| Compound | Symmetry | Method | E_f [eV/atom] |
|---|---|---|---|
| Au4Ge2HgS8Zn | Pm | PBEsol | -0.18 |